| Formula | Space group | System | Theory | Remark | Activation energy of diffusion at a fixed vacancy concentration [eV] |
|---|---|---|---|---|---|
| Al₃Ni₂ | P-3m1, no. 164 | vacancy-mediated migration of Mn, on Ni's site, paired with a vacancy of Ni | PBEsol on r²SCAN geometries | the same calculation in r2SCAN missed its lab check; the whole cell distorts, so it may depend on the cell's size | 2.31 |
| Ta2AlC | P63/mmc | Hf migration by the vacancy mechanism, starting from Hf on Al's site and a vacancy of Al, whose lowest pair has Hf moved to Ta's site | optB86b-vdW on r²SCAN geometries | the same calculation in r2SCAN missed its lab check | 1.12 |
| N₃Nb₄ | I4/mmm, no. 139 | vacancy-mediated migration of Zr, on Nb's site, paired with a vacancy of Nb | RPBE on r²SCAN geometries | the same calculation in r2SCAN missed its lab check | 3.71 |
| AlSc | Pm-3m, no. 221 | vacancy-mediated migration of Cu, on Al's site, paired with a vacancy of Al | optB86b-vdW on r²SCAN geometries | the same calculation in r2SCAN missed its lab check; the whole cell distorts, so it may depend on the cell's size | 2.56 |
| AlCV₂ | P6₃/mmc, no. 194 | vacancy-mediated migration of Ti, on Al's site, paired with a vacancy of Al | RPBE on r²SCAN geometries | the same calculation in r2SCAN missed its lab check | 1.01 |
| RuTi | Pm-3m, no. 221 | vacancy-mediated migration of Zr, starting from Zr on Ru's site and a vacancy of Ru, whose lowest pair has Zr moved to Ti's site | DFT (r2SCAN) | this method missed its lab check; a structure wasn't relaxed in its final electronic state; may not be converged with the cell's size; an upper bound | 3.81 |
| ZrSi2 | Cmcm | Ru migration by the vacancy mechanism, on Zr's site, paired with a vacancy of Zr, axes c < a < b | DFT (r2SCAN) | this method missed its lab check | 3.49 |
| CW₂ | P-31m, no. 162 | vacancy-mediated migration of Cr, on W's site, paired with a vacancy of W | PBEsol on r²SCAN geometries | the same calculation in r2SCAN missed its lab check | 2.34 |